First-principles data

According to LC-ωPBE-D3(BJ)/SMD//B3LYP-D4, the wet-etch step in which HF in water breaks the Si-O bond of the SiO2 cluster model Si(OH)2F-OSi(OH)3 (1 further explicit water, etchant at 1 mol/L, an alternative to the lowest path found, associative path) (remark: this method missed its lab check) has an overall free-energy barrier ΔG‡ (25 °C, largest climb from the reactants or any earlier minimum) of 61.1 kJ/mol. According to r2SCAN, (10-10) cleavage through a layer of substitutional Si on N sites in AlN (P6_3mc, hexagonal) (wurtzite structure, 1.62 Si per nm² or 1 per 4 primitive cells of the plane, neutral cell, cut between atomic planes 1.79 Å apart, with Al and N outermost on both sides, with Si in the crystal before cleaving) (remark: on a k-mesh that may miss the band edges) has a calculated electronic gap (incl. any defect levels) of 0.81 eV.